Computed values

Q: What does rev-vdW-DF2//r²SCAN+rVV10 give for the reaction O-H* + Mo(NMe2)4 → O-Mo(NMe2)3* + HNMe2 (Mo(NMe2)4 = tetrakis(dimethylamido)molybdenum) at a full inhibitor layer of acetic acid (bound by AcOH + OH* → C2H3O2* + H2O; 3.4 per nm²), less one molecule per cell, on amorphous SiO2 with 4.1 OH per nm² (1.45 nm² cell) (remark: not checked against measurements; from a constrained structure, not a true saddle; one patch of a glass that a learned potential made; the slab has a lower form)?
A: The apparent barrier (transition state vs. separated reactants) is -0.47 eV and the transition-state energy relative to the adsorbed state is 0.14 eV.

Task: estimate the optB88-vdW//r²SCAN+rVV10 result for the reaction N-H* + Ru(EtCp)(NC4H4) → N-Ru(EtCp)* + pyrrole (Ru(EtCp)(NC4H4) = (ethylcyclopentadienyl)(pyrrolyl)ruthenium) at a full inhibitor layer of acetylacetone (enol) (bound by Hacac + NH2* → C5H7O2* + NH3; 3.4 per nm²), less one molecule per cell, on amorphous Si$_{3}$N$_{4}$ film surface with NH$_{2}$ and NH site densities of 4.3 and 4.3 nm⁻², respectively (1.16 nm² cell) (remark: not checked against measurements; its edge-sharing tetrahedra may be unusually reactive; one patch of a glass that a learned potential made; the slab has a lower form).
Answer: apparent barrier (transition state vs. separated reactants) 1.31 eV, transition-state energy relative to the adsorbed state 2.39 eV, shift of the transition-state energy by the inhibitor, inhibited less uninhibited surface, each at its best site 1.27 eV, reaction energy from the separated reactants to the adsorbed products 0.84 eV and ΔE$_{rxn}$ (separated reactants → separated products) 1.68 eV

Task: estimate the rev-vdW-DF2//r²SCAN+rVV10 result for the reaction Ru(tmm)(CO)3 → Ru(tmm)(CO)2* + CO* (Ru(tmm)(CO)3 = tricarbonyl(trimethylenemethane)ruthenium) at a full inhibitor layer of trimethoxy(propyl)silane (bound by Si(nPr)(OMe)3 → SiC6H15O3* + ½ H2; 1.9 per nm²) on bare Ru(0001) (1.57 nm² cell) (remark: not checked against measurements; the inhibitors move aside, over an unknown barrier; the top may be a constrained point on the way into the layer).
Answer: apparent barrier (transition state vs. separated reactants) 0.80 eV and shift of the transition-state energy by the inhibitor, inhibited less uninhibited surface, each at its best site 4.14 eV

Q: What does rev-vdW-DF2//r²SCAN+rVV10 give for the reaction Hf(NMe2)4 → C8H23HfN4* + H* (by C-H scission; Hf(NMe2)4 = tetrakis(dimethylamido)hafnium) at a full inhibitor layer of hexanethiol (bound by HexSH → C6H13S* + ½ H2; 6.1 per nm²) on W (110), bare (1.48 nm² cell) (remark: not checked against measurements; from a constrained structure, not a true saddle; the inhibitors move aside, over an unknown barrier)?
A: The apparent barrier (transition state vs. separated reactants) is 10.74 eV, the transition-state energy relative to the adsorbed state is 11.07 eV and the shift of the transition-state energy by the inhibitor, inhibited less uninhibited surface, each at its best site is 13.78 eV.

Q: What does rev-vdW-DF2//r²SCAN+rVV10 give for the reaction [C8H17S]* + Mo(CO)6 → [C8H17S]Mo(CO)5* + CO at a full inhibitor layer of 1-octanethiol (bound by OctSH + OH* → C8H17S* + H2O; 4.5 per nm²) on a-Al$_{2}$O$_{3}$ slab with 7.2 surface OH per nm² (1.11 nm² cell) (remark: not checked against measurements; a higher saddle may lie on the way; an unconfirmed saddle; one patch of a glass that a learned potential made; the slab has a lower form)?
A: The apparent barrier (transition state vs. separated reactants) is 2.34 eV and the transition-state energy relative to the adsorbed state is 2.69 eV.

Q: What does rev-vdW-DF2//r²SCAN+rVV10 give for the reaction Hf(NEtMe)4 → HfC12H32N4(H)* (in which the surface's O-H bond parts, with what it took from the surface in brackets; Hf(NEtMe)4 = tetrakis(ethylmethylamido)hafnium) at a full inhibitor layer of (dimethylamino)trimethylsilane (bound by SiMe3(NMe2) + H* → SiC3H9* + C2H7N; 2.5 per nm²), less one molecule per cell, on a-HfO$_{2}$ slab with 6.7 surface OH per nm² (1.19 nm² cell) (remark: not checked against measurements; one patch of a glass that a learned potential made)?
A: The apparent barrier (transition state vs. separated reactants) is -0.28 eV and the shift of the transition-state energy by the inhibitor, inhibited less uninhibited surface, each at its best site is 0.95 eV.